Compound	Space group	System	Functional	Remark	Result
Na2NbO6Ta	P4/mmm	-	DFT-PBEsol	-	E_f -2.65 eV/atom
Mg2AuIn	Pmm2	-	WC	-	density of electronic states g(E) within roughly 0.2 eV on either side of the Fermi level 0.319 states/eV per atom; average band velocity magnitude at EF 10.15 10⁵ m/s
CuAu-ordered In0.5Ga0.5Sb	-	-	r2SCAN+D4	-	lowest optical-branch frequency at the BZ center (negative for an imaginary mode) 41.82 cm-1
LiNi6In3Sb3	P-6m2	-	DFT-PBEsol	-	calculated energy band gap 0.00 eV
H3O9P3Sc2	P6_3/m	ε_biax = +3.6% in the (0001) plane	r2SCAN+D3(BJ)-ATM	-	lowest optical-branch frequency at the BZ center (negative for an imaginary mode) 71.57 cm-1
Ca2Mn3O8Y	P4/mmm	-	PBE+U	-	largest single-site spin moment (m_max) 4.070 μ_B
δ-Al3Ni2	-	-	SCAN	-	density of electronic states g(E) within roughly 0.2 eV on either side of the Fermi level 0.247 states/eV per atom
MnZnS2	Cm	-1.5% biaxial strain in the (010) plane	DFT-PBEsol	-	largest single-site spin moment (m_max) 3.957 μ_B; strain energy per atom 3.169 meV per atom; average in-plane normal stress (+ tensile, − compressive) -1.668 GPa
Hf2TiC3	I4/mmm	-	PET-OMat-S (machine-learned potential)	-	lowest optical-branch frequency at the BZ center (negative for an imaginary mode) 128.7 cm-1
ordered PbS0.5Se0.5	P4/mmm	ε_biax = -1.2% in the (110) plane	DFT (LDA)	-	lattice parameter a 4.182 Å; c 5.868 Å; mass per unit volume 8.500 g/cc; mean nearest-neighbor separation 2.934 Å; minimum first-shell distance around Se 2.934 Å; maximum distance from Se to its first-shell neighbors 2.978 Å
tantalum dioxyfluoride	P4_2/mmc	6 GPa	DFT-PBE	doubtful	average electron effective mass 0.55 m_0
ordered Ge0.375Si0.625	P3m1	ε_biax = -2% in the (0001) plane	MACE-MPA-0 (machine-learned potential)	-	strain energy per atom 10.63 meV per atom; average in-plane normal stress (+ tensile, − compressive) -4.058 GPa
BaAl2HfO6	P4/mmm	-	SevenNet-l3i5 (machine-learned potential)	without LO-TO splitting	highest Γ-point phonon frequency 954 cm-1
Nb2O12Pb2SrZr2	R-3m	-	DFT-PBEsol	-	atomic volume 13.9 Å³/atom
Cu2InLuO4	P-3m1	-	DFT-PBE	-	Voigt–Reuss–Hill shear modulus 36.79 GPa; Hill-averaged Young's modulus 100.2 GPa; c11 171.4 GPa; c12 64.42 GPa; c13 90.84 GPa
C6PbSi5	P3m1	-	HSE06@PBE	-	calculated direct band gap 1.903 eV